{"compound": "In2Al5AsSbP5", "space_group": "Cm", "method": "DFT-LDA", "remark": "doubtful: it includes the strain energy of another functional's geometry", "mixing enthalpy with respect to P1 In2Al5AsSb6 and P1 In2Al5AsP6 [meV/atom]": 19.29}